Calculated properties

Within rev-vdW-DF2, atomic O adsorbed on Rh(111) precovered with 1.9 (EtCp) per nm² (1.57 nm² cell) is found to have a shortest bond from adsorbate O to surface Rh of 2.00 Å.